1. silicon-I, silicon self-interstitial adjacent to a bismuth substitutional, q = -1, point group Cs: HSE06 at r²SCAN's lattice (remark: further local modes may be missing) d_min(Si–Si) at the defect (cell of 64 lattice sites, single k-point) 2.255 angstrom
2. H/Si0.5Ge0.5(100)-(2×1) with two H per dimer, one on each atom, surface Si atom (bonded to Si and Ge, and to 2 O of the adsorbate; 0.1 Å above the adsorbate-free surface's top heavy atom) beside reacted H2O2 (split into 2 × OH (on Si)), adsorbed at an areal density of 0.82/nm²: r²SCAN+rVV10 (remark: one random arrangement of the alloy; other products may be lower) silicon–silicon bond length 2.36 angstrom, r(Si-Ge) 2.40 angstrom, shortest Si–O bond length to the adsorbate 1.64 angstrom, longest Si–O bond length to the adsorbate 1.65 angstrom